DFT results

## Si0.5Ge0.5(100)-(2×1), with one H on each dimer atom, inhibitor layer of aniline (bound by aniline → C6H6N* + H*, opening a bond of the surface), 1.22 nm² cell
r²SCAN+rVV10 results
remark: this method missed its lab check on layers' densities and losses; this layer may not form
reaction energy per additional molecule on increasing the coverage from 0 to 0.8 nm⁻²: -0.52 eV
reaction energy per additional molecule on increasing the coverage from 0.8 to 1.6 nm⁻²: -0.82 eV
reaction energy per additional molecule on increasing the coverage from 1.6 to 2.4 nm⁻²: -0.34 eV
reaction energy per additional molecule on increasing the coverage from 2.4 to 3.3 nm⁻²: -0.41 eV